Simulation summary

hydroxylated monoclinic HfO2(-111) slab with a terminal OH density of 2.3 nm⁻² and a bridging OH density of 2.3 nm⁻², reaction [C6H6N]* + Hf(NMe2)4 → NMe2* + [C6H6N]Hf(NMe2)3 (Hf(NMe2)4 = tetrakis(dimethylamido)hafnium) at a full inhibitor layer of aniline (bound by aniline + OH* → C6H6N* + H2O; 4.6 per nm²), A = 1.31 nm², P = 10 Pa / transition-state theory on rev-vdW-DF2//r2SCAN+rVV10 (remark: not checked against measurements; from a constrained structure, not a true saddle; the final products' energy is unknown; with estimated vibrations) / log10 of the net rate per site in s⁻¹ at 150 °C, ignoring competing reactions -97.7 / log10 of the net rate per site in s⁻¹ at 250 °C, ignoring competing reactions -80.7 / log10 of the net rate per site in s⁻¹ at 350 °C, ignoring competing reactions -69.1
bare TiN(100) surface, reaction Ru(chd)(CO)3 → Ru(chd)(CO)2* + CO* (Ru(chd)(CO)3 = tricarbonyl(1,3-cyclohexadiene)ruthenium) at a full inhibitor layer of aniline (bound by aniline → C6H6N* + ½ H2; 4.5 per nm²), less one molecule per cell,, A = 1.78 nm², P = 10 Pa / transition-state theory on r2SCAN+rVV10 (remark: not checked against measurements; a higher saddle may lie on the way; no saddle was found; the product can fall back, so it assumes a further step that takes 1 s; the products lie above the transition state; with estimated vibrations) / log10 of the net rate per site in s⁻¹ at 150 °C, ignoring competing reactions -15.8 / log10 of the net rate per site in s⁻¹ at 250 °C, ignoring competing reactions -15.7 / log10 of the net rate per site in s⁻¹ at 350 °C, ignoring competing reactions -15.6
clean Mo(110), reaction 2 SiC4H11O3* → Si2C4H13O6* + C4H9* at a full inhibitor layer of butyltrihydroxysilane (bound by Si(nBu)(OH)3 → SiC4H11O3* + ½ H2; 5.2 per nm²), cell footprint 1.54 nm² / transition-state theory on rev-vdW-DF2//r2SCAN+rVV10 (remark: r2SCAN+rVV10 missed its lab check on layers' densities and losses; from a constrained structure, not a true saddle; other bonds change too; the product can fall back, so it assumes a further step that takes 1 s; the products may lie far above their lowest places; with estimated vibrations) / log10 of the net rate per site in s⁻¹ at 150 °C, ignoring competing reactions -23.9 / log10 of the net rate per site in s⁻¹ at 250 °C, ignoring competing reactions -19.4 / log10 of the net rate per site in s⁻¹ at 350 °C, ignoring competing reactions -16.3 / log10 of the net rate per site in s⁻¹ at 450 °C, ignoring competing reactions -14.0
α-cristobalite SiO2(101) slab terminated with chlorine at 4.9 atoms/nm², reaction Cl* + Hf(MeCp)2Me(OMe) → Me* + Hf(MeCp)2Cl(OMe) (Hf(MeCp)2Me(OMe) = methoxo(methyl)bis(methylcyclopentadienyl)hafnium), A = 1.63 nm², P = 10 Pa / transition-state theory on HSE06-D3(BJ)//r2SCAN+rVV10 (remark: r2SCAN+rVV10 missed its lab check on sticking probabilities; a higher saddle may lie on the way; with estimated vibrations) / log10 of the net rate per site in s⁻¹ at 150 °C, ignoring competing reactions -10.6 / log10 of the net rate per site in s⁻¹ at 250 °C, ignoring competing reactions -9.6 / log10 of the net rate per site in s⁻¹ at 350 °C, ignoring competing reactions -8.8 / log10 of the net rate per site in s⁻¹ at 450 °C, ignoring competing reactions -8.3